Zr5O2 (1 1 2) surface (space group C2/c, monoclinic) / r2SCAN / work function 3.64 eV